## clean W(110) surface, band of the antisymmetric W-O stretch of O bonded to Mo and two W (one mode per cell) at the reacting site before the step MoO2Cl* → MoO2* + Cl* (earlier: MoO2Cl2 dissociates at its bond to Cl), 1.1 nm² cell
rev-vdW-DF2 results
remark: not checked against measurements; other bonds also changed, which the equation doesn't show
infrared intensity (per cell, field normal to the surface): 0.9 km/mol

## pristine (001) facet of m-HfO₂, Ga atom (bonded to 3 C, and to O of the surface) of intact adsorbed GaMe3, coverage 0.95 per nm²
r2SCAN on r2SCAN+rVV10 geometries results
remark: the surface is metastable, as it has a lower form
Bader charge of Ga (ground state): 1.35 e
Bader charge of Ga (with the core hole, counting its charge): 1.64 e
adsorbate's gain of Bader electrons with the core hole (which overstates the charge transfer): 0.22

## reactant complex of the gas-phase ligand exchange Ru(dmpd)2 + AlCl3 → Ru(dmpd)Cl + Al(dmpd)Cl2, singlet; dmpd: 2,4-dimethylpentadienyl
PBE0-D3(BJ)//ωB97X-D3(BJ) results
remark: not checked against measurements
enthalpy at 298 K relative to the separated reactants: -95.3 kJ/mol

## gas-phase oxygen transfer Ru(CH3)Cp(CO) + N2O → RuO(CH3)Cp(CO) + N2
transition-state theory with Eckart tunneling on PBE0-D3(BJ)//ωB97X-D3(BJ) results
remark: the same calculation in ωB97M-V missed its lab check on rates; spin-contaminated; needs a change of spin, so may be far slower; a far lower saddle may exist
log10 of the rate constant in cm³ molecule⁻¹ s⁻¹ (100 °C, singlet path, high-pressure limit): -20.7
log10 of the rate constant in cm³ molecule⁻¹ s⁻¹ (200 °C, singlet path, high-pressure limit): -19.3
log10 of the rate constant in cm³ molecule⁻¹ s⁻¹ (300 °C, singlet path, high-pressure limit): -18.3
log10 of the rate constant in cm³ molecule⁻¹ s⁻¹ (400 °C, singlet path, high-pressure limit): -17.6

## densified glassy SiO₂, reaction Si-O + NH3 → Si-NH2 + H-O of one molecule with one Si-O bond, at one 1.64 Å bond picked for a low transition state, with the attacked Si bonded to 4 O, and the leaving O to 2 Si at an angle of 122° to the bond
r2SCAN+rVV10 results
remark: this method missed its lab check on reaction energies; the glass is a bond-switching model
reaction energy (from the free gas and the empty glass, negative if favourable): -0.05 eV

## amorphous InZnO_x (In/Zn = 1/5), O atom (bonded to 4 Zn; 2.27 Å from the defect) at an O vacancy (charge +2; the missing O was bonded to 4 Zn; nearest metals Zn at 2.2 Å, Zn at 2.2 Å, Zn at 2.3 Å, Zn at 2.6 Å and In at 2.9 Å)
DFT-r2SCAN results
remark: such values missed their lab check; a learned potential made the glass; the sign means little, as η is near 1
quadrupole coupling C_Q of ¹⁷O: -1.48 MHz
field-gradient asymmetry η: 0.95

## gallium nitride, niobium substituting for gallium, charge +1, 1 unpaired electron, no free-carrier scattering, averaged over directions
PBEsol (partly with r2SCAN force constants) + T-matrix and Boltzmann transport results
remark: the same calculation in r2SCAN missed its lab check on dopants that give free carriers; the defect's scattering is probably a little low; leaves out scattering by the defect's spin or reorientation; from a small supercell, whose images affect the defect strongly; sensitive to a small gap between the defect's levels
threshold defect concentration (lowering the lattice thermal conductivity at 300 K by 10%): 4.9e+18 cm⁻³
threshold defect concentration (lowering the lattice thermal conductivity at 300 K by 50%): 8.1e+19 cm⁻³

## clean Mo(110) surface, band of the skeletal bend at N bonded to two C and two Mo (mixed with the Mo-N stretch of N bonded to two C and two Mo; the lower in wavenumber of 2 such; one mode per cell) at the reacting site after the step NMe2* → MeN=CH2* + H* (earlier: NMe2 is adsorbed alone), 1.1 nm² cell
r2SCAN+rVV10 results
remark: such values missed their lab check in r2SCAN+rVV10; the product may have lower forms
harmonic wavenumber: 390 cm-1
harmonic wavenumber with D in place of H: 363 cm-1

## AlCl₄* dissociation to AlCl₃* + Cl* on the (110) face of Al-terminated D0₂₃ (ZrAl3-type) ZrAl₃
rev-vdW-DF2 results
remark: this method missed its lab check; no saddle was found on the path
energy of the proposed path's top above the adsorbed reactant: 0.00 eV

## amorphous Zn₂SiO₄ with one added Co atom, charge +2, mean over cells' lowest sites
DFT-r2SCAN results
remark: this method missed its lab check; a learned potential made the glass
distance from Co to its nearest atom: 1.97 Å

## product complex for the gas-phase ligand-exchange reaction W(CH₃)₂F₄ + Al(CH₃)₃ → W(CH₃)₃F₃ + Al(CH₃)₂F, singlet
PBE0-D3(BJ)//ωB97X-D3(BJ) results
remark: not checked against measurements
enthalpy at 298 K relative to the separated reactants: -157.2 kJ/mol

## iridium oxide [P4₂/mnm, No. 136], yttrium substituting for iridium
PBEsol on r2SCAN geometries results
remark: not checked against measurements
solution energy (against bulk Y and bulk Ir): -5.54 eV